First-principles data

Q: What does PBEsol give for HgMoO4 (P2/c)?
A: The enthalpy of formation is -1.48 eV per atom.

Q: What does r²SCAN give for Sc2Rh4GaAl (P4/mmm)?
A: The elastic stiffness constant C33 is 309.8 GPa, the elastic stiffness constant C44 is 91.72 GPa, the ν_VRH is 0.279, the longitudinal sound speed in the polycrystalline material is 6.024 km/s, the shear sound speed (polycrystalline) is 3.335 km/s and the θD^el is 450.8 K.

Task: estimate the r2SCAN+D3(BJ) result for IrSnSe4 (P2/m, #10).
Answer: V/N 22.2 Å³/atom

Q: What does r2SCAN0 give for MgCd2Zn2O5 (P1, #1) (chemically ordered, P1) (remark: doubtful: it includes the strain energy of another functional's geometry)?
A: The energy relative to the Imm2 ordering is 4.107 meV atom⁻¹.

Q: What does PBEsol give for Hg3BeTe4 (R3m, #160)?
A: The V/N is 31.4 Å³/atom.

Q: What does PET-MAD-S 1.6 (machine-learned potential) give for AsBi3Se2Te4 (Imm2)?
A: The lowest Γ-point phonon frequency excluding acoustic modes (imaginary reported as negative) is -40.53 1/cm.

Task: estimate the LDA result for C2H2N2S (Pnma, #62).
Answer: hole effective mass (harmonic mean over directions) 2.953 m_e

Task: estimate the PBEsol result for Sn5SSe3Te (I4mm, #107).
Answer: V/N 27.0 Å³/atom

Experimentally, unstrained Co (phase not stated) has a band gap of 0 eV (a metal, no gap).
Task: estimate the HSE06 result for epsilon-cobalt (P4132, #213) ((110) in-plane biaxial strain of -3%).
Answer: calculated band-gap energy 0.00 eV

Q: What does r2SCAN-L give for MgAu4As2 (P42/mnm, #136) (remark: doubtful: it includes the strain energy of another functional's geometry)?
A: The enthalpy of formation is 0.06 eV per atom.

Q: What does SevenNet-0 (machine-learned potential) give for MnFeCo20Cu2 (Amm2) (remark: without LO-TO splitting)?
A: The highest Γ-point phonon frequency is 288 1/cm.

Task: estimate the MACE-MPA-0 (machine-learned potential) result for TiMoPdSi3 (Amm2).
Answer: lowest Γ-point phonon frequency excluding acoustic modes (imaginary reported as negative) 108.8 1/cm

Task: estimate the PET-OMAD-S (machine-learned potential) result for Ga5N3P2 (R3m, #160).
Answer: V/N 14.5 Å³/atom

Task: estimate the r2SCAN+rVV10 result for carbon diselenide (Cmce, #64) (remark: doubtful).
Answer: me* 1.60 m_e

Q: What does PBEsol give for VRuCoIn (P4mm, #99)?
A: The total magnetic moment per atom is 0.24 μB per atom.

Q: What does LDA give for Rb2SnH5F (I4mm)?
A: The calculated smallest direct gap is 1.757 eV.